Computed values

Formula; Space group; Case; Functional; Remark; Work function [eV]
ZrTe; -; sheet; r2SCAN; -; 3.71
CoIr₈; I4/mmm; (100) surface plane, 4.0 Å thick; PBEsol; -; 5.03
MoNi2Si3; R3m; (11-20) surface, 5.6 Å film; r2SCAN; -; 4.54
Ag₃Au₂; -; film with its surfaces parallel to the (0001) planes, slab thickness ca. 12 Å, Miller indices {111} in the underlying cubic lattice, Li substitution at the outermost Ag positions; r2SCAN; doubtful; 3.58
CuMgCa; Pbcm; (100) surface plane, 5.7 Å thick; vdW-DF2; -; 1.83
Co₉Nb₂Ta; R-3m; (0001) surface plane, 18.5 Å thick; PBEsol; -; 4.88
Co2NiCu; R3m; (11-20) surface, 4.9 Å film; PBEsol; -; 4.54
AlCuCoRu; F-43m; (110) surface plane, 4.1 Å thick; HSE06; doubtful; 4.46
Mn₅Si; P-62m; (10-10) surface plane, 11.0 Å thick; PBEsol; doubtful; 4.16
Ti2NSb; P63/mmc; (10-10) surface, 13.9 Å film; PBEsol; -; 3.58
Mo2S3Te; -; Re substituting for Mo (next to 4 S and 2 Te) in a sheet, 1 in 12; r2SCAN; doubtful; 4.71
Cu₃ZrHf; Cmcm; (001) surface plane, 8.4 Å thick; r²SCAN+SOC; -; 4.04